First-principles data

Within transition-state theory on RPBE with r2SCAN+rVV10's prefactor, a single hafnium adatom at a close-packed step of Pt(100) (remark: the same calculation in r2SCAN+rVV10 missed its lab check on barriers; the adatom is metastable, as it's lower once it enters or rearranges the surface; the prefactor is assumed, and may be tenfold off) is found to have a rate per path of descending the step by exchange (25 °C) of 880000 s⁻¹, a rate per path of descending the step by exchange (100 °C) of 1.7e+07 s⁻¹, a rate per path of descending the step by exchange (250 °C) of 5.2e+08 s⁻¹ and a rate per path of descending the step by exchange (400 °C) of 3.4e+09 s⁻¹.
Within transition-state theory on PBEsol with r2SCAN+rVV10's prefactor, an isolated Co adatom at the A-type step (square microfacet) of Au(111) (remark: the same calculation in r2SCAN+rVV10 missed its lab check on barriers; the prefactor is assumed, and may be tenfold off) is found to have a rate per path of descending the step by exchange (25 °C) of 5.7e+10 s⁻¹.
Within transition-state theory on PBEsol, an isolated Al adatom at the A-type step (square microfacet) of Pd(111) (remark: the same calculation in r2SCAN+rVV10 missed its lab check on barriers; the adatom is metastable, as it's lower once it enters or rearranges the surface; the prefactor is assumed, and may be tenfold off; only a scale, as the barrier is under 3 kT) is found to have a rate per path of descending the step by exchange (250 °C) of 2.5e+11 s⁻¹ and a rate per path of descending the step by exchange (400 °C) of 4.7e+11 s⁻¹.
Within transition-state theory on RPBE with PBEsol's prefactor, a single Pd adatom at a close-packed step of Rh(100) (remark: the same calculation in r2SCAN+rVV10 missed its lab check on barriers; the prefactor is assumed, and may be tenfold off) is found to have a rate per path of descending the step by exchange (25 °C) of 1.3e-09 s⁻¹, a rate per path of descending the step by exchange (100 °C) of 2.6e-05 s⁻¹, a rate per path of descending the step by exchange (250 °C) of 2.0 s⁻¹ and a rate per path of descending the step by exchange (400 °C) of 1000 s⁻¹.
Within transition-state theory on RPBE with r2SCAN+rVV10's prefactor, a single Ir adatom at a B step (with a triangular microfacet), with Al in every second site of its edge, of Ir(111) (remark: the same calculation in r2SCAN+rVV10 missed its lab check on barriers; the adatom is metastable, as it's lower once it enters or rearranges the surface; the added element's arrangement is assumed; the prefactor is assumed, and may be tenfold off) is found to have a rate per path of descending the step by exchange (25 °C) of 5.3e+08 s⁻¹, a rate per path of descending the step by exchange (100 °C) of 2.8e+09 s⁻¹, a rate per path of descending the step by exchange (250 °C) of 1.9e+10 s⁻¹ and a rate per path of descending the step by exchange (400 °C) of 5.5e+10 s⁻¹.
a single zinc adatom at the B-type step edge, with its triangular microfacet, on aluminum (111) was studied in transition-state theory on PBEsol with r2SCAN+rVV10's prefactor (remark: the same calculation in r2SCAN+rVV10 missed its lab check on barriers; the prefactor is assumed, and may be tenfold off; only a scale, as the barrier is under 3 kT), where its rate per path of descending the step by exchange (25 °C) equals 1.3e+12 s⁻¹, its rate per path of descending the step by exchange (100 °C) equals 1.4e+12 s⁻¹, its rate per path of descending the step by exchange (250 °C) equals 1.5e+12 s⁻¹ and its rate per path of descending the step by exchange (400 °C) equals 1.6e+12 s⁻¹.
an isolated Sn adatom at the A-type step (square microfacet) of Ni(111) was studied in transition-state theory on r2SCAN+rVV10 with RPBE's prefactor (remark: this method missed its lab check on barriers; the prefactor is assumed, and may be tenfold off), where its rate per path of descending the step by exchange (25 °C) equals 350 s⁻¹, its rate per path of descending the step by exchange (100 °C) equals 29000 s⁻¹, its rate per path of descending the step by exchange (250 °C) equals 4.3e+06 s⁻¹ and its rate per path of descending the step by exchange (400 °C) equals 7e+07 s⁻¹.
Within transition-state theory on PBEsol with r2SCAN+rVV10's prefactor, a single iron adatom at a close-packed step of Cu(100) (remark: the same calculation in r2SCAN+rVV10 missed its lab check on barriers; the prefactor is assumed, and may be tenfold off) is found to have a rate per path of descending the step by exchange (25 °C) of 47000 s⁻¹, a rate per path of descending the step by exchange (100 °C) of 1.8e+06 s⁻¹, a rate per path of descending the step by exchange (250 °C) of 1.2e+08 s⁻¹ and a rate per path of descending the step by exchange (400 °C) of 1.2e+09 s⁻¹.